| compound | space group | case | method | remark | result |
|---|---|---|---|---|---|
| MgYAl4 | Immm | - | PET-OMAD-S (machine-learned potential) | - | formation energy -0.25 eV per atom |
| Ti2Te3 | C2/m | (100) surface plane, slab thickness = 18.0 Å | HISS | doubtful: it includes the strain energy of another functional's geometry | surface energy 0.02 J/m² |
| NaGeP | P63mc | (10-10) surface plane, slab thickness = 12.5 Å | r2SCAN+rVV10 | - | electron affinity 3.52 eV |
| Ag5Cu4 | P31m | neutral copper-on-silver antisite defect (next to 6 Ag and 6 Cu), supercell of 27 atoms | DFT-PBEsol | doubtful | density of states within about 0.4 eV of the Fermi level 0.297 states/eV per atom |
| Ga7AlSe7S | P3m1 | neutral Al-on-Ga antisite (site 4 of 7), 48-atom cell | r2SCAN+D3(BJ)-ATM | - | calculated widest gap near the Fermi level 1.408 eV; calculated gap between filled and empty levels 1.408 eV |
| vanadium(IV) selenide | Cmce | ultrathin sheet, layer count 1 | PBEsol+DMFT | - | largest lasting moment of a d shell in the paramagnet 0.670 μB; largest instantaneous moment of a d shell 1.888 μB; mass enhancement of the quasiparticles 1.748 |
| CdMn2Br6 | - | bromine-site selenium in a sheet, substitution level 1/24 | DFT-r2SCAN | - | net spin moment of the cell 39 μB; largest spin moment on one atom 4.614 μB |
| AuSn | Pnma | (100) surface plane, slab thickness = 8.7 Å | HISS | - | density of states within about 0.2 eV of the Fermi level 0.403 states/eV per atom |
| NaZrS2 | R-3m | (11-20) surface plane, slab thickness = 5.4 Å | TM | - | work function 3.50 eV |
| Fr2AgInCl6 | Fm-3m | neutral francium monovacancy, 40-site supercell, all Δμ = 0 relative to the elemental phases | DFT-PBEsol | - | formation energy 4.64 eV |
| ScAlN2 | P4mm | - | BEEF-vdW | - | calculated widest gap near the Fermi level 0.376 eV; calculated gap between filled and empty levels 0.376 eV |
| triberyllium dinitride | P63/mmc | (10-10) surface plane, slab thickness = 7.4 Å | r2SCAN+D3(BJ)-ATM | - | surface energy 2.08 J/m² |